First-principles data

rhombohedral I₃Li₆PTe₄ (R3) (temperature: 300) was studied in Boltzmann equation in PET-MAD, on a structure that the potential relaxed and DFT didn't, where its share of the lattice thermal conductivity that is tunnelling between modes at 300 K by the Boltzmann equation in a learned potential equals 8.16 %, its share of the heat-carrying phonons' scattering that is by four-phonon collisions at 300 K by the Boltzmann equation in a learned potential equals 13.8 %, its free path beyond which half of the heat is carried at 300 K by the Boltzmann equation in a learned potential equals 43.7 nm, its lattice thermal conductivity along a at 300 K by the Boltzmann equation in a learned potential equals 1.17 W/(m K), its lattice thermal conductivity along b at 300 K by the Boltzmann equation in a learned potential equals 1.17 W/(m K) and its lattice thermal conductivity along c at 300 K by the Boltzmann equation in a learned potential equals 1.32 W/(m K).
Within r2SCAN meta-GGA, MnCo2Al3 (P4/mmm) is found to have a net moment of 0.00 μB per atom.
Li2Zn3SnN4 (I-42m) was studied in ensemble Monte Carlo (on r²SCAN's valleys corrected by HSE06), where its maximum drift velocity of electrons equals 3.22 10⁷ cm/s, its field at which electrons reach 90% of their maximum velocity equals 70 kV/cm, its electron mobility along the field by Monte Carlo equals 1800 cm²/(V s) and its mean velocity of electrons over their first 50 nm at 300 kV/cm equals 4.48 10⁷ cm/s.
rhombohedral CdI₂Sb₂ (R3̄m) was studied in r²SCAN+D4, where its calculated band gap equals 0.88 eV.
Y2Hf3N6 (C2/m) (temperature: 300) was studied in HSE06 hybrid DFT, where its lattice thermal conductivity along c at 300 K by the Boltzmann equation in HSE06 equals 4.09 W/(m K).
Within r2SCAN meta-GGA, trigonal CMg₁₂NO₁₃Ti₃ (P3m1) is found to have a density of 3.93 g/cm³, an energy above competing phases of 15 meV/atom, a cohesive energy of 5.55 eV/atom and a states at Fermi level of 0.09 per eV per atom.
monoclinic Al₃GeN₅Zn (P2₁) was studied in r2SCAN meta-GGA, where its energy of formation equals -1.11 eV per atom.
Within r²SCAN+U, orthorhombic As₂Co₂NiO₈ (Cmce) is found to have a volume of 10.8 Å³ per atom.